Computed values

Compound & Symmetry & Case & Functional & Density of states within about 0.2 eV of the Fermi energy [states/eV per atom] \\
\hline
Ta$_{2}$PtS$_{6}$ & C2/m & sheet, 2 layers & r2SCAN & 0.110 \\